## WMoO6 in Pmn21
DFT (LDA) results
calculated band gap: 1.25 eV